{"compound": "Ti3Pd12Hg", "space_group": "P4/mmm", "system": "interstitial C", "method": "r2SCAN meta-GGA", "binding energy of one added C atom [eV]": -1.68, "volume that one added C atom takes up [Å³]": 8.2, "change of the cell's net moment with one C atom added [μB]": 0.00}
{"compound": "tetragonal Cr5SiB2(001) surface", "space_group": "I4/mcm, no. 140", "method": "the study of adsorption in HSE06+D4 (starting from r2SCAN's structures)", "adsorption energy of H by HSE06+D4 [eV]": -0.46, "adsorption energy of N by HSE06+D4 [eV]": -1.42, "adsorption energy of H less that of N by HSE06+D4 [eV]": 0.96}